Calculations on a surface Ti atom (bonded to 5 N, and to Cl of the adsorbate; 0.1 Å above the adsorbate-free surface's top heavy atom; one of 2 alike) beside reacted SOCl2 (split into OS (on Ti) and 2 × Cl (on Ti)) on clean TiN(100) (surface concentration Γ = 0.86 nm⁻²) with r2SCAN on r2SCAN+rVV10 geometries (remark: other products may be lower) yield a Bader charge of Ti (ground state) of 1.94 e and a Bader charge of Ti (with the core hole, counting its charge) of 1.56 e.